First-principles data

Calculations on La$_4$Mn$_2$FeCoSn$_4$ (I$\bar{4}$2m) with MACE-MPA-0 (machine-learned potential) (remark: doubtful: the cell and its end members may not have kept one structure) yield an energy of mixing from La2MnCoSn2 and La2MnFeSn2 in the P-4m2 structure of -5.584 meV/atom.